At the PET-OMat-S (machine-learned potential) level, MnFePdNi (space group No. 99) shows an enthalpy of formation of -0.06 eV per atom.

At the PET-OMat-S (machine-learned potential) level, HfNbC2 (space group No. 123) (on the lattice of TaNbC2) shows a K_0 of 318 GPa.

According to LDA (VWN), HfTi2N3 (space group No. 164) (+1.6% biaxial strain in the (11-20) plane) has an average DOS within approximately ±0.2 eV of the Fermi level of 0.366 states/eV per atom.

At the SevenNet-l3i5 (machine-learned potential) level, Ag2PbGeO4 (space group No. 164) shows a volume of 15.6 A^3/atom.

According to PBE0@PBE, zinc silicon nitride (space group No. 156) (+3.6% biaxial strain in the (0001) plane) has a calculated lowest direct band-gap energy E_dir of 2.541 eV.

At the PET-OMat-S (machine-learned potential) level, RuCo3Si8 (space group No. 65) (remark: without LO-TO splitting) shows a highest optical phonon frequency at Γ of 347 cm⁻¹.

At the PBE+U level, Cs3Rb5MnO6 (space group Cc) shows a cell parameter a of 12.75 Å, a unit cell dimension b of 7.241 Å, a lattice parameter c of 17.64 Å and a ∠(a, c) of the conventional cell of 90.90 degrees.

According to LAK, a nanosheet of Bi5SbS9 (remark: doubtful) has an E_vac − E_CBM of 5.00 eV.